With r2SCAN+rVV10, we obtain for ordered InAs$_{0.5}$P$_{0.5}$ (P3m1) a shear modulus of 30 GPa and a Young's modulus of 79 GPa.
With r²SCAN, we obtain for Al$_{8}$Co$_{2}$KSi (Cmmm) a shear modulus of 70 GPa and a Young's modulus of 167 GPa.
With r²SCAN, we obtain for Al$_{2}$GaC (P6$_{3}$/mmc) a shear modulus of 57 GPa and a Young's modulus of 146 GPa.
Calculations on ScRhB$_{2}$O$_{6}$ (R$\bar{3}$) with r²SCAN yield a shear modulus of 93 GPa and a Young's modulus of 241 GPa.